First-principles data

[r2SCAN] PtSiS [Pca21]: εs = 17.8
[r2SCAN + SOC] SrSnO3 [Imma], electrons: Seebeck coefficient at 600 K and a carrier concentration of 1e+18 cm⁻³ = -443 μV K⁻¹, Seebeck coefficient at 600 K and a carrier concentration of 1e+19 cm⁻³ = -250 μV K⁻¹, Seebeck coefficient at 600 K and a carrier concentration of 1e+20 cm⁻³ = -91 μV K⁻¹
[r2SCAN+rVV10] ordered GeTe₀.₅Se₀.₅ [#26]: average self-force constant of Ge = 63 N/m, average self-force constant of Te = 79 N/m, average self-force constant of Se = 74 N/m
[r2SCAN+rVV10] C₂H₁₀Li₂N₂O₈S₂ [#15] (remark: without LO-TO splitting): highest Γ-point phonon frequency = 3273 cm⁻¹